DFT results

compound, symmetry, system, functional, result
Sn2CdS3, "Cmmm, no. 65", atomic ordering with Amm2 symmetry, MACE-MPA-0 (machine-learned potential), total energy with respect to the I4/mmm-ordered phase 13.78 meV atom⁻¹
Cs2Sb2TeSe3, "P1, no. 1", -, HLE17, electron band mass 0.88 m_e
Sr4Li3AgTe4F4, I-42m, -1% uniaxial strain along [110], CAM-B3LYP, "calculated direct gap E_g,dir 6.130 eV"
Ni3Si, "Fm-3m, no. 225", -, SCAN+rVV10, atomic volume 10.3 Å³/atom